Simulation summary

Al2AsSb [R3m], +1.2% shear strain between [0001] and [1-100] | PBEsol+D3(BJ) | total energy per atom referenced to zero strain: 0.329 meV atom⁻¹ | shear stress: 0.345 GPa